DFT results

| compound | case | method | remark | result |
|---|---|---|---|---|
| Mo(110) with a half-monolayer (2×1) array of O adatoms in 3-fold hollow positions | reaction SiH3(NiPr2) → SiH3* + NiPr2* (dissociative adsorption), surface cell area 1.12 nm² | r2SCAN+rVV10 | - | net Bader charge of the reacting Mo atom at the saddle point 0.81 e; net Bader charge of the reacting O atom at the saddle point -1.43 e; net Bader charge of the reacting Si atom at the saddle point 2.89 e; net Bader charge of the reacting N atom at the saddle point -1.07 e |
| bare α-MoO3(010) | ligand transfer O* + GeF4 → O-GeF3* + F*, which hands F to a top Mo atom (originally bonded to 6 O), 1.29 nm² cell | r2SCAN+rVV10 | the slab may be too thin | Bader charge of the reacting Mo at the TS 2.86 e; Bader charge of the reacting O at the TS -0.96 e; Bader charge of the reacting Ge at the TS 2.71 e; Bader charge of the reacting F at the TS -0.72 e |